First-principles data

[HSE] Sr3Ti2VO9 (strontium titanium vanadium oxide) (No. 12), (110) face, outermost layer a half layer of O, subsurface SrTiO, from the bulk band edges: E_vac − E_CBM = 4.41 eV
[HSE] B3 ZnO, (100) face, outermost layer a half layer of Zn, subsurface O, from the bulk band edges: E_vac − E_CBM = 3.65 eV [measured: ZnO (P63mc): electron affinity 4.5 eV]
[HSE] calcite-type InBO3, (10-17) face, outermost layer a half layer of InO2, subsurface BO, from the bulk band edges: E_vac − E_CBM = 3.68 eV
[r²SCAN] alpha-Ga2O3 (No. 167), (10-11) face, outermost layer O, subsurface Ga, from the bulk band edges: E_vac − E_CBM = 4.80 eV [measured: Ga2O3 (C2/m): electron affinity 4 eV (approximate)]